Simulation summary

formula & space group & method & result \\
\hline
MgIn2SiO6 & R-3 & DFT (r2SCAN) & ε$_{s}$ 21.7 \\
Al$_{2}$ZrSi & #63 & SCAN & mean atomic volume 16.6 Å³ per atom \\